AlN, H$_{i}$–Mg$_{Al}$ pair, charge -1, spin 1/2, about Cs symmetry, nucleus: Al with 4 N at 1.87 to 1.90 Å, 4.0 Å from the atom with the most spin by HSE06 (remark: this charge is never the stable one; the isotropic part lacks core polarization) → ²⁷Al Fermi contact coupling A$_{iso}$ 26.5 MHz, ²⁷Al anisotropic hyperfine constant b (A∥ = a + 2b) 2.30 MHz
sapphire (Al$_{2}$O$_{3}$), Ge$_{Al}$–Ca$_{Al}$ pair, charge +1, spin 1/2, about C1 symmetry, nucleus: Al with 6 O at 1.80 to 2.18 Å, 2.18 Å from the atom with the most spin by r2SCAN on HSE06 geometries (remark: the isotropic part lacks core polarization) → ²⁷Al Fermi contact coupling A$_{iso}$ -18.1 MHz, ²⁷Al anisotropic hyperfine constant b (A∥ = a + 2b) 0.33 MHz